DFT results

GFN1-xTB (tight binding) predicts that In₅GaN₆ (P3m1) (uniaxially strained by +1% along [0001]) has an energy relative to the unstrained cell of 0.570 meV/atom and a uniaxial stress, positive in tension of 1.107 GPa. rev-vdW-DF2 gives RhAsF (P3m1) (at 2 GPa) a density of states within about 0.2 eV of the Fermi level of 0.821 states/eV per atom and a mean Fermi velocity of 2.465 10⁵ m/s. rev-vdW-DF2 gives WNbO4 (Cmmm) (+4.5% biaxial strain in the (001) plane, other dimensions held) a density of states within about 0.2 eV of the Fermi level of 0.544 states/eV per atom, an energy relative to the unstrained cell of 84.61 meV/atom and a mean in-plane stress, positive in tension of 23.51 GPa. PBE gives AgLiO (P4/mmm) (under 2.5 GPa) a volume of 12.0 Å³/atom. PBEsol gives InMnCl₃ (R3m) (remark: not the ground state) a density of 3.740 g/cm³, a mean distance to the nearest neighbour of 2.586 Å, a lattice constant a of 7.002 Å, a lattice constant c of 8.660 Å and a mean distance from the Cl site to its 2 nearest neighbours of 2.486 Å. HSE06@PBE gives KYS2 (R-3m) (+0.5% uniaxial strain along [11-20]) a theoretical smallest direct gap of 4.181 eV. PBE gives Hf3TiN4 (R-3m) a volume of 11.2 Å³/atom. PBEsol gives TiFeO4 (C222) a longest distance from Ti to its first shell of neighbours of 1.989 Å. PBEsol predicts that CoAl₂ (P3̄m1) (remark: without LO-TO splitting) has a top optical phonon of 349 cm-1. SevenNet-l3i5 (machine-learned potential) predicts that PtCo₂NiSi₈ (R3m) has a shear modulus (Hill average) of 28.85 GPa, a Young's modulus (Hill average) of 81.55 GPa, an elastic constant C11 of 197.3 GPa, an elastic constant C12 of 130.6 GPa, an elastic constant C13 of 137.0 GPa and an elastic constant C33 of 209.6 GPa. As measured, AlF3 (R-3c) has a band gap of 11.0 eV (approximate value). HSE06@PBE predicts that β-AlF₃ has a theoretical band gap of 9.82 eV. Measurements on unstrained K2CO3 (monoclinic, P21/c) find a density of 2.428 g/cm³ (292 K). Measurements on unstrained K2CO3 (α, P63/mmc) find a = 5.66 Å (773 K). PBE predicts that hexagonal K₂CO₃ (uniaxially strained by +3% along [0001]) has a lattice constant a of 5.752 Å, a lattice constant c of 7.349 Å, a density of 2.179 g/cm³, a mean distance to the nearest neighbour of 1.808 Å, a shortest distance from K to its first shell of neighbours of 2.727 Å and a longest distance from K to its first shell of neighbours of 2.898 Å. LDA gives Ag2InGaTe4 (Fmm2) a volume of 30.5 Å³/atom. PBE gives HfZr₂CN₂ (C2) (under uniaxial strain of +3.6% in the [010] direction, other dimensions fixed) a theoretical band gap of 0.00 eV. PBE predicts that a freestanding sheet of GaBCO (remark: without LO-TO splitting) has a top optical phonon of 978 cm-1. PBEsol gives SnSrTi₂O₆ (P4mm) a volume of 12.1 Å³/atom.